- silicon-I, Hf interstitial (Hf_i), charge +1, spin 3/2, about Td symmetry, nucleus: Si with 4 Si at 2.32 to 2.46 Å and 1 Hf at 2.52 Å, 2.52 Å from the atom with the most spin, mean of 4 alike: HSE06 (remark: the isotropic part lacks core polarization) eigenvalue of A(²⁹Si) closest to zero -5.99 MHz, median-magnitude eigenvalue of A(²⁹Si) -5.99 MHz, largest-magnitude principal component of A(²⁹Si) -8.81 MHz